formula, space group, functional, remark, excess of the least direct gap over the band gap by DD-r2SCANH [eV]
NdRb2P5O15, #9, DD-r2SCANH, 4f levels left out, 0.08
zinc antimonate, #136, DD-r2SCANH with spin-orbit coupling, -, 0.00
cobalt(III) oxide, #60, DD-r2SCANH, -, 0.01
NdCs2P5O15, #9, DD-r2SCANH, 4f levels left out, 0.06
barium metaniobate, #55, DD-r2SCANH with spin-orbit coupling, -, 0.54
Cu4SO4Te, #198, DD-r2SCANH with spin-orbit coupling, -, 0.07
KBi5S8, Cm, DD-r2SCANH with spin-orbit coupling, -, 0.14
GaCa3As3, #62, DD-r2SCANH with spin-orbit coupling, -, 0.00
NaYSe2O6, #146, DD-r2SCANH with spin-orbit coupling, -, 0.18
ilmenite-type sodium niobate, -, DD-r2SCANH with spin-orbit coupling, -, 0.00
CaGeTe2, #166, DD-r2SCANH with spin-orbit coupling, -, 0.00
Rh2O3(II)-type gallium oxide, -, DD-r2SCANH with spin-orbit coupling, -, 0.16
MgGeTeO6, #163, DD-r2SCANH with spin-orbit coupling, -, 0.09
CaTi3O7, Pnma, DD-r2SCANH, -, 0.00
Sc2Ba2O5, #46, DD-r2SCANH with spin-orbit coupling, -, 0.00
LiGe3SbTe5, #160, DD-r2SCANH with spin-orbit coupling, -, 0.09
potassium tetraselenoantimonate, #161, DD-r2SCANH with spin-orbit coupling, -, 0.00
MgAg2SiTe4, #121, DD-r2SCANH with spin-orbit coupling, -, 0.00
Cd3SrO4, #44, DD-r2SCANH with spin-orbit coupling, -, 0.30
AgCdGaTe3, I-42d, DD-r2SCANH with spin-orbit coupling, -, 0.00
Zn3Rb2O4, #15, DD-r2SCANH with spin-orbit coupling, -, 0.00
Lu4Hf3O12, P-1, DD-r2SCANH with spin-orbit coupling, -, 0.00
AlCdCuS3, #8, DD-r2SCANH with spin-orbit coupling, -, 0.00
GaY3S6, #36, DD-r2SCANH with spin-orbit coupling, -, 0.02
maricite-type VMgAgO4, -, DD-r2SCANH with spin-orbit coupling, -, 0.12
lanthanum stannate, #227, DD-r2SCANH with spin-orbit coupling, -, 0.00
wurtzite-derived Zn2PN3, -, DD-r2SCANH with spin-orbit coupling, -, 0.81
GaSiTe, #166, DD-r2SCANH with spin-orbit coupling, -, 0.44
MoRa3O6, #225, DD-r2SCANH with spin-orbit coupling, -, 0.06
ordered Ga0.5Al0.5Sb, #115, DD-r2SCANH with spin-orbit coupling, -, 0.17
Al2BeSiN4, #31, DD-r2SCANH, -, 0.08
Al5CuTe8, #111, DD-r2SCANH with spin-orbit coupling, -, 0.00